Computed values

## germanium (P63/mmc), substitutional Si on the Ge site at the I3 (T2) (0001) stacking fault, charge 0
r2SCAN (VASP) results
remark: not checked against measurements
E_seg at the site nearest the fault plane, negative for binding: 0.007 eV
minimum segregation energy among sites near the fault, negative if attractive: -0.010 eV

## gas-phase DEA channel Mg(O2CH)2 + e⁻ → Mg(O2CH)⁻ + O2CH
PBE0-D3(BJ)//ωB97X-D3(BJ) results
remark: not checked against measurements
minimum energy thermochemically required for the reaction at 0 K: 4.37 eV

## ligand transfer from Al(CH3CH(CH2)CH3)3F* to RuF4* giving Al(CH3CH(CH2)CH3)2F* and Ru(CH3CH(CH2)CH3)F4* on Al-terminated RuAl(100)
RPBE//rev-vdW-DF2 results
remark: the barrier may be too low, as DFT didn't follow the whole path
ΔE‡ from the separately adsorbed reactants: 1.25 eV

## the reaction SiBrCl* → SiCl* + Br* on Si-terminated tetragonal MoSi2(112)
harmonic transition-state theory on rev-vdW-DF2 results
remark: this method missed its lab check on barriers; the surface itself rearranges
300 °C reverse rate constant per site at unit coverages, log10(k/s⁻¹): 8.1

## bare Cu(111), reacted SiI4 (split into ISi (on Cu) and 3 × I (on Cu)), coverage 1.14 per nm²
r2SCAN on r2SCAN+rVV10 geometries results
remark: other products may be lower
work function with the adsorbate present: 4.71 eV

## H/Si(110) (H-capped everywhere but the reacting site), band of the antisymmetric Si-Cl stretch of Cl bonded to Si (one mode per cell) at the reacting site after the step SiHCl3(g) → SiHCl2* + Cl* (at two bonded surface atoms (bare Si and bare Si)), 1.3 nm² cell
rev-vdW-DF2 results
remark: not checked against measurements; the product may have lower forms
IR intensity per cell from the dynamic dipole normal to the surface: 1.1 km/mol

## gas-phase reaction Rh(C5Me5)(chd) + NH3 → Rh(NH2)(chd) + C5Me5H, chd: 1,3-cyclohexadiene
transition-state theory on PBE0-D3(BJ) results
remark: not checked against measurements; the saddle lies below the separated products; the barrier from the reactants' complex may be much higher
log10 of the pseudo-first-order rate constant in s⁻¹ at 100 Pa of co-reactant and 200 °C: -18.0
log10 of the pseudo-first-order rate constant in s⁻¹ at 100 Pa of co-reactant and 300 °C: -14.5
log10 of the pseudo-first-order rate constant in s⁻¹ at 100 Pa of co-reactant and 400 °C: -12.1

## (0001) surface of α-quartz (SiO2) with 9.7 geminal silanol groups per nm², Al atom (bonded to 3 C, and to O of the surface) of intact adsorbed AlEt3, coverage 0.70 per nm²
PBEsol ΔSCF on r2SCAN+rVV10 geometries results
remark: not checked against measurements
Al 2p3/2 core-electron binding energy shift (ΔCEBE) from Al attached to 3 C in gaseous Al(C2H5)3: -1.29 eV

## glassy In2O3, O atom (bonded to 3 In; 3.03 Å from the defect) (the higher in coupling of 2 such) at an O vacancy (charge 0; the missing O was bonded to 4 In; nearest metals In at 1.6 Å, In at 1.8 Å, In at 2.2 Å, In at 2.5 Å and In at 3.6 Å)
r2SCAN results
remark: such values missed their lab check; a learned potential made the glass
¹⁷O quadrupolar coupling constant C_Q: 3.86 MHz
η (EFG): 0.46

## the aqueous cleavage of the Si-Cl bond of Si(OSiH3)(OH)2-Cl (a cluster model of SiO2 with leftover Cl) by water, 3 further explicit waters, in pure water, direct path with no adduct
ωB97M-V/SMD//B3LYP-D4 results
remark: this method missed its lab check
complexation free energy at 25 °C (reactant complex minus separated reactants): 7.6 kJ/mol
relative free energy of the TS (Si-O formation, Si-Cl cleavage and H transfer, separated reactants = 0, 25 °C): 39.6 kJ/mol
ΔG(separated reactants → product complex) at 25 °C: -20.2 kJ/mol

## pristine monoclinic HfO2(-111), C atom (in C9H24HfN3; bonded to 3 H and C; C-C 1.53 Å; one of 2 alike) of the adsorbed product of the step Hf(NEtMe)4 → Hf(NEtMe)3* + NEtMe*, coverage 0.76 per nm²
HSE06 ΔSCF on r2SCAN+rVV10 geometries results
remark: its lab check passed, but had no case like this; the product may have lower forms
C 1s core-level binding energy (CLBE, from the surface's pre-adsorption vacuum level, aligned to one measured peak): 290.27 eV

## Al(CH3)F2_ads on ruthenium (0001)
optB88-vdW//rev-vdW-DF2 results
remark: the same calculation in rev-vdW-DF2 missed its lab check; some starts fell apart, so it may be short-lived
surface binding energy of the adsorbate, Eb (negative if bound): -1.45 eV
formation energy relative to Al(s), CH4(g), HF(g) and H2(g): -3.80 eV